DFT results

formula  case  theory  remark  result
bare GaN(10-10)  ordered monolayer of the carboxylic acid C13H23F3O2 (R-COOH → RCOO* + H*, R = 12,12,12-trifluorododecyl, H* on a surface anion), 3.04 molecules per nm², 1 per cell  rev-vdW-DF2  this kind of calculation missed its lab check; such changes were mostly too negative  vacuum level shift ΔE_vac on coating, excluding band bending -0.79 eV
(0001) face of bare ruthenium  ordered monolayer of the carboxylic acid C19H38O2 (R-COOH → RCOO* + ½ H2, R = octadecyl), 4.54 molecules per nm², 2 per cell  rev-vdW-DF2  this kind of calculation missed its lab check; such changes were mostly too negative  work-function modification Δϕ due to the coating -1.65 eV
(111) face of bare platinum  ordered monolayer of the phosphonic acid C6H7O3P (R-PO(OH)2 → RPO3H* + ½ H2, R = phenyl), 3.75 molecules per nm², 1 per cell  BEEF-vdW on rev-vdW-DF2 geometries  this kind of calculation missed its lab check; such changes were mostly too negative  work-function modification Δϕ due to the coating -1.76 eV
pristine AlN(10-10)  ordered monolayer of the thiol C12H10S (R-SH → RS* + H*, R = biphenyl-4-yl, H* on a surface anion), 3.24 molecules per nm², 1 per cell  rev-vdW-DF2  this kind of calculation missed its lab check; such changes were mostly too negative  vacuum level shift ΔE_vac on coating, excluding band bending -0.48 eV
bare tetragonal SrTiO3(001), TiO2-ended  ordered monolayer of the sulfonic acid C8H18O3S (R-SO3H → RSO3* + H*, R = octyl, H* on a surface anion), 4.95 molecules per nm², 3 per cell  r2SCAN+rVV10 on rev-vdW-DF2 geometries  this kind of calculation missed its lab check; such changes were mostly too negative  vacuum level shift ΔE_vac on coating, excluding band bending -0.22 eV
(110) face of bare molybdenum  ordered monolayer of the carboxylic acid C7H5F9O2 (R-COOH → RCOO* + ½ H2, R = 1H,1H,2H,2H-perfluorohexyl), 2.38 molecules per nm², 1 per cell  optB88-vdW on rev-vdW-DF2 geometries  this kind of calculation missed its lab check; such changes were mostly too negative; noisy by about 0.05 eV; a carboxylate has bent over, and binds through its carbon too  work-function modification Δϕ due to the coating 0.47 eV
pristine TiC(100)  ordered monolayer of the phosphonic acid C4H11O3P (R-PO(OH)2 → RPO3H* + ½ H2, R = butyl), 3.57 molecules per nm², 1 per cell  optB88-vdW on rev-vdW-DF2 geometries  this kind of calculation missed its lab check; such changes were mostly too negative; noisy by about 0.05 eV  work-function modification Δϕ due to the coating -0.16 eV
(111) face of bare rhodium  ordered monolayer of the phosphonic acid C10H6F17O3P (R-PO(OH)2 → RPO3H* + ½ H2, R = 1H,1H,2H,2H-perfluorodecyl), 2.3 molecules per nm², 1 per cell  BEEF-vdW on rev-vdW-DF2 geometries  this kind of calculation missed its lab check; such changes were mostly too negative  work-function modification Δϕ due to the coating -0.37 eV